{"compound": "gaseous GeMe2F⁻", "system": "singlet, anion of: fluorodimethylgermanium", "method": "ωB97X-D3(BJ)", "zero-point vibrational energy [eV]": 1.978}
{"compound": "gaseous IrMe2⁺", "system": "triplet, cation of: dimethyliridium", "method": "ωB97X-D3(BJ)", "zero-point vibrational energy [eV]": 1.952}